Within r²SCAN+rVV10 + harmonic transition-state theory on rescaled r²SCAN geometries and vibrations, diffusion of interstitial nitrogen in hexagonal Ti (#194) (least favorable direction for diffusion, contained in the (001) plane) (remark: the same calculation in r2SCAN missed its lab check on diffusivities) is found to have a log10 diffusivity (m²/s, T = 100 °C) of -39.9, a log10 diffusivity (m²/s, T = 400 °C) of -24.7, a log10 diffusivity (m²/s, T = 800 °C) of -17.7, an activation energy for diffusion from the Arrhenius slope at 400 °C of 2.52 eV and a log10 of the diffusion pre-exponential factor D_0 (m²/s) at 400 °C of -5.9.
Within r²SCAN+rVV10 + harmonic transition-state theory on rescaled r²SCAN geometries and vibrations, diffusion of interstitial chlorine in hexagonal TaN (#189) (at rest Cl takes a site of N and pushes that atom out, in the slowest direction, nearly isotropic) (remark: not checked against measurements; the small cell strains the interstitial, raising its energy; the small cell strains the saddle, raising its energy; one saddle of the network is mostly a move of host atoms, with an assumed prefactor; a lower path may have been missed; most of the impurity would be trapped at vacancies, so a measured diffusivity would be lower) is found to have a log10 diffusivity (m²/s, T = 100 °C) of -63.6, a log10 diffusivity (m²/s, T = 400 °C) of -38.0, a log10 diffusivity (m²/s, T = 800 °C) of -26.2, an activation energy for diffusion from the Arrhenius slope at 400 °C of 4.24 eV and a log10 of the diffusion pre-exponential factor D_0 (m²/s) at 400 °C of -6.2.
F migration by the interstitial mechanism in Ni3Si (Pm-3m) was studied in PBEsol + harmonic transition-state theory on rescaled r²SCAN geometries and vibrations (remark: not checked against measurements; most of the impurity would be trapped at vacancies, so a measured diffusivity would be lower), where its log10 diffusivity (m²/s, T = 100 °C) equals -18.6, its log10 diffusivity (m²/s, T = 400 °C) equals -13.0, its log10 diffusivity (m²/s, T = 800 °C) equals -10.4, its activation energy for diffusion from the Arrhenius slope at 400 °C equals 0.94 eV and its log10 of the diffusion pre-exponential factor D_0 (m²/s) at 400 °C equals -6.0.
Diffusion of interstitial chlorine in orthorhombic TiSi2 (#70) (between jumps Cl replaces a lattice Si and forces it out, transport along [001], where it is fastest, lattice parameters a, b, c in increasing order) was studied in r²SCAN+rVV10 + harmonic transition-state theory on rescaled r²SCAN geometries and vibrations (remark: not checked against measurements; most of the impurity would be trapped at vacancies, so a measured diffusivity would be lower), where its log10 diffusivity (m²/s, T = 100 °C) equals -24.1, its log10 diffusivity (m²/s, T = 400 °C) equals -16.5, its log10 diffusivity (m²/s, T = 800 °C) equals -13.1, its activation energy for diffusion from the Arrhenius slope at 400 °C equals 1.25 eV and its log10 of the diffusion pre-exponential factor D_0 (m²/s) at 400 °C equals -7.2.
Within RPBE + harmonic transition-state theory on rescaled r²SCAN geometries and vibrations, diffusion of interstitial nitrogen in cubic AuAl2 (#225) (remark: not checked against measurements) is found to have a log10 diffusivity (m²/s, T = 100 °C) of -11.4, a log10 diffusivity (m²/s, T = 400 °C) of -9.5, a log10 diffusivity (m²/s, T = 800 °C) of -8.6, an activation energy for diffusion from the Arrhenius slope at 400 °C of 0.32 eV and a log10 of the diffusion pre-exponential factor D_0 (m²/s) at 400 °C of -7.1.
Diffusion of interstitial fluorine in cubic CoAl (#221) was studied in PBEsol + harmonic transition-state theory on rescaled r²SCAN geometries and vibrations (remark: not checked against measurements; run without spin, though r2SCAN would give the crystal moments; most of the impurity would be trapped at vacancies, so a measured diffusivity would be lower), where its log10 diffusivity (m²/s, T = 100 °C) equals -10.2, its log10 diffusivity (m²/s, T = 400 °C) equals -8.8, its log10 diffusivity (m²/s, T = 800 °C) equals -8.1, its activation energy for diffusion from the Arrhenius slope at 400 °C equals 0.24 eV and its log10 of the diffusion pre-exponential factor D_0 (m²/s) at 400 °C equals -6.9.
Within r²SCAN + harmonic transition-state theory, diffusion of interstitial bromine in cubic Rh (#225) (remark: not checked against measurements; the small cell strains the interstitial, raising its energy; the small cell strains the saddle, raising its energy; most of the impurity would be trapped at vacancies, so a measured diffusivity would be lower) is found to have a log10 diffusivity (m²/s, T = 100 °C) of -23.1, a log10 diffusivity (m²/s, T = 400 °C) of -15.4, a log10 diffusivity (m²/s, T = 800 °C) of -11.8, an activation energy for diffusion from the Arrhenius slope at 400 °C of 1.29 eV and a log10 of the diffusion pre-exponential factor D_0 (m²/s) at 400 °C of -5.7.
Diffusion of interstitial hydrogen in tetragonal TiAlN2 (#141) (along [001], the slowest diffusion direction, tunneling neglected) was studied in r²SCAN + harmonic transition-state theory (remark: not checked against measurements; most of the impurity would be trapped at vacancies, so a measured diffusivity would be lower), where its log10 diffusivity (m²/s, T = 100 °C) equals -11.6, its log10 diffusivity (m²/s, T = 400 °C) equals -9.1, its log10 diffusivity (m²/s, T = 800 °C) equals -8.1, its activation energy for diffusion from the Arrhenius slope at 400 °C equals 0.40 eV and its log10 of the diffusion pre-exponential factor D_0 (m²/s) at 400 °C equals -6.2.
an added oxygen atom in amorphous Ti35Al15N50 (avg. over cells, w/o tunneling) was studied in r²SCAN + harmonic transition-state theory (remark: not checked against measurements; the glass itself settled at a saddle, which makes this unsure; a most stable site has a host atom moved to another place, and a lower one may have been missed; leaves out a cell with no converged saddle; for H in metallic glasses such barriers are mostly above the measured ones; a learned potential made the glass; may be off by several orders of magnitude), where its base-10 logarithm of the diffusivity in m²/s at 25 °C equals -63.2, its base-10 logarithm of the diffusivity in m²/s at 100 °C equals -51.8 and its base-10 logarithm of the diffusivity in m²/s at 400 °C equals -31.6.
Diffusion of interstitial fluorine in cubic ZrN (#225) was studied in r²SCAN+rVV10 + harmonic transition-state theory on rescaled r²SCAN geometries and vibrations (remark: not checked against measurements), where its log10 diffusivity (m²/s, T = 100 °C) equals -31.1, its log10 diffusivity (m²/s, T = 400 °C) equals -20.0, its log10 diffusivity (m²/s, T = 800 °C) equals -14.8, its activation energy for diffusion from the Arrhenius slope at 400 °C equals 1.84 eV and its log10 of the diffusion pre-exponential factor D_0 (m²/s) at 400 °C equals -6.2.
Within r²SCAN + harmonic transition-state theory, O migration by the interstitial mechanism in CuAl2 (I4/mcm) (in the slowest direction, within the (001) plane) (remark: not checked against measurements) is found to have a log10 diffusivity (m²/s, T = 100 °C) of -33.6, a log10 diffusivity (m²/s, T = 400 °C) of -21.1, a log10 diffusivity (m²/s, T = 800 °C) of -15.3, an activation energy for diffusion from the Arrhenius slope at 400 °C of 2.08 eV and a log10 of the diffusion pre-exponential factor D_0 (m²/s) at 400 °C of -5.5.
Within PBEsol + harmonic transition-state theory on rescaled r²SCAN geometries and vibrations, diffusion of interstitial sulfur in cubic IrAl (#221) (remark: not checked against measurements; the real crystal is probably full of vacancies, unlike this ideal one; the small cell strains the interstitial, raising its energy; the small cell strains the saddle, raising its energy; most of the impurity would be trapped at vacancies, so a measured diffusivity would be lower) is found to have a log10 diffusivity (m²/s, T = 100 °C) of -17.4, a log10 diffusivity (m²/s, T = 400 °C) of -12.8, a log10 diffusivity (m²/s, T = 800 °C) of -10.7, an activation energy for diffusion from the Arrhenius slope at 400 °C of 0.75 eV and a log10 of the diffusion pre-exponential factor D_0 (m²/s) at 400 °C of -7.2.
Diffusion of interstitial hydrogen in tetragonal TiAl (#123) (tunnelling ignored, direction of most rapid transport, along the (001) planes) was studied in PBEsol + harmonic transition-state theory on rescaled r²SCAN geometries and vibrations (remark: not checked against measurements; run without spin, though r2SCAN would give the crystal moments), where its log10 diffusivity (m²/s, T = 100 °C) equals -14.1, its log10 diffusivity (m²/s, T = 400 °C) equals -10.6, its log10 diffusivity (m²/s, T = 800 °C) equals -8.9, its activation energy for diffusion from the Arrhenius slope at 400 °C equals 0.59 eV and its log10 of the diffusion pre-exponential factor D_0 (m²/s) at 400 °C equals -6.1.
Diffusion of interstitial boron in cubic Ni3Al (#221) was studied in r²SCAN+rVV10 + harmonic transition-state theory on rescaled r²SCAN geometries and vibrations (remark: not checked against measurements; run without spin, though r2SCAN would give the crystal moments), where its log10 diffusivity (m²/s, T = 100 °C) equals -39.5, its log10 diffusivity (m²/s, T = 400 °C) equals -24.3, its log10 diffusivity (m²/s, T = 800 °C) equals -17.2, its activation energy for diffusion from the Arrhenius slope at 400 °C equals 2.53 eV and its log10 of the diffusion pre-exponential factor D_0 (m²/s) at 400 °C equals -5.3.
Within RPBE + harmonic transition-state theory, diffusion of interstitial oxygen in cubic Co (#225) (FM) (remark: this method missed its lab check on diffusivities) is found to have a log10 diffusivity (m²/s, T = 100 °C) of -18.6, a log10 diffusivity (m²/s, T = 400 °C) of -13.2, a log10 diffusivity (m²/s, T = 800 °C) of -10.7, an activation energy for diffusion from the Arrhenius slope at 400 °C of 0.91 eV and a log10 of the diffusion pre-exponential factor D_0 (m²/s) at 400 °C of -6.4.
Within RPBE + harmonic transition-state theory on rescaled r²SCAN geometries and vibrations, diffusion of interstitial chlorine in cubic Al3Sc (#221) (remark: not checked against measurements; most of the impurity would be trapped at vacancies, so a measured diffusivity would be lower) is found to have a log10 diffusivity (m²/s, T = 100 °C) of -13.8, a log10 diffusivity (m²/s, T = 400 °C) of -10.9, a log10 diffusivity (m²/s, T = 800 °C) of -9.6, an activation energy for diffusion from the Arrhenius slope at 400 °C of 0.48 eV and a log10 of the diffusion pre-exponential factor D_0 (m²/s) at 400 °C of -7.3.
Within RPBE + harmonic transition-state theory on rescaled r²SCAN geometries and vibrations, diffusion of interstitial hydrogen in cubic Ag (#225) (over-barrier hopping only) (remark: the same calculation in r2SCAN missed its lab check on activation energies) is found to have a log10 diffusivity (m²/s, T = 100 °C) of -9.0, a log10 diffusivity (m²/s, T = 400 °C) of -8.0, a log10 diffusivity (m²/s, T = 800 °C) of -7.5, an activation energy for diffusion from the Arrhenius slope at 400 °C of 0.17 eV and a log10 of the diffusion pre-exponential factor D_0 (m²/s) at 400 °C of -6.7.
Within r²SCAN+rVV10 + harmonic transition-state theory on rescaled r²SCAN geometries and vibrations, N migration by the interstitial mechanism in TaC (Fm-3m) (remark: not checked against measurements; most of the impurity would be trapped at vacancies, so a measured diffusivity would be lower) is found to have a log10 diffusivity (m²/s, T = 100 °C) of -20.8, a log10 diffusivity (m²/s, T = 400 °C) of -14.5, a log10 diffusivity (m²/s, T = 800 °C) of -11.5, an activation energy for diffusion from the Arrhenius slope at 400 °C of 1.06 eV and a log10 of the diffusion pre-exponential factor D_0 (m²/s) at 400 °C of -6.6.
Diffusion of interstitial fluorine in cubic Ir (#225) was studied in r²SCAN + harmonic transition-state theory (remark: not checked against measurements; most of the impurity would be trapped at vacancies, so a measured diffusivity would be lower), where its log10 diffusivity (m²/s, T = 100 °C) equals -27.3, its log10 diffusivity (m²/s, T = 400 °C) equals -17.8, its log10 diffusivity (m²/s, T = 800 °C) equals -13.4, its activation energy for diffusion from the Arrhenius slope at 400 °C equals 1.58 eV and its log10 of the diffusion pre-exponential factor D_0 (m²/s) at 400 °C equals -6.0.
Within r²SCAN+rVV10 + harmonic transition-state theory on rescaled r²SCAN geometries and vibrations, diffusion of interstitial phosphorus in orthorhombic NiSi (#62) (P on the Ni site with that atom kicked out in the ground state, along the fastest diffusion direction, [010]) (remark: not checked against measurements; one saddle of the network is mostly a move of host atoms, with an assumed prefactor; most of the impurity would be trapped at vacancies, so a measured diffusivity would be lower; reaching this path from the most stable site may cost more) is found to have a log10 diffusivity (m²/s, T = 100 °C) of -28.5, a log10 diffusivity (m²/s, T = 400 °C) of -18.9, a log10 diffusivity (m²/s, T = 800 °C) of -14.3, an activation energy for diffusion from the Arrhenius slope at 400 °C of 1.61 eV and a log10 of the diffusion pre-exponential factor D_0 (m²/s) at 400 °C of -6.8.
Within PBEsol + harmonic transition-state theory on rescaled r²SCAN geometries and vibrations, an added oxygen atom in amorphous W36Si14N50 (avg. over cells, w/o tunneling) (remark: not checked against measurements; for H in metallic glasses such barriers are mostly above the measured ones; a learned potential made the glass; may be off by several orders of magnitude) is found to have a base-10 logarithm of the diffusivity in m²/s at 25 °C of -60.6, a base-10 logarithm of the diffusivity in m²/s at 100 °C of -49.8 and a base-10 logarithm of the diffusivity in m²/s at 400 °C of -30.5.
Diffusion of interstitial nitrogen in orthorhombic TiSi (#62) (slowest direction, parallel to [001]) was studied in r²SCAN + harmonic transition-state theory (remark: not checked against measurements), where its log10 diffusivity (m²/s, T = 100 °C) equals -26.4, its log10 diffusivity (m²/s, T = 400 °C) equals -17.5, its log10 diffusivity (m²/s, T = 800 °C) equals -13.4, its activation energy for diffusion from the Arrhenius slope at 400 °C equals 1.48 eV and its log10 of the diffusion pre-exponential factor D_0 (m²/s) at 400 °C equals -6.4.
an extra H atom in amorphous TaN (mean over cells, no tunneling) was studied in PBEsol + harmonic transition-state theory on rescaled r²SCAN geometries and vibrations (remark: not checked against measurements; for H in metallic glasses such barriers are mostly above the measured ones; a learned potential made the glass; may be off by several orders of magnitude), where its base-10 logarithm of the diffusivity in m²/s at 25 °C equals -25.2, its base-10 logarithm of the diffusivity in m²/s at 100 °C equals -21.4 and its base-10 logarithm of the diffusivity in m²/s at 400 °C equals -14.6.
Within RPBE + harmonic transition-state theory on rescaled r²SCAN geometries and vibrations, diffusion of interstitial fluorine in cubic RuAl (#221) (remark: not checked against measurements; rough, as the barrier is comparable to kT; most of the impurity would be trapped at vacancies, so a measured diffusivity would be lower) is found to have a log10 diffusivity (m²/s, T = 100 °C) of -8.8, a log10 diffusivity (m²/s, T = 400 °C) of -8.2, a log10 diffusivity (m²/s, T = 800 °C) of -7.9, an activation energy for diffusion from the Arrhenius slope at 400 °C of 0.11 eV and a log10 of the diffusion pre-exponential factor D_0 (m²/s) at 400 °C of -7.4.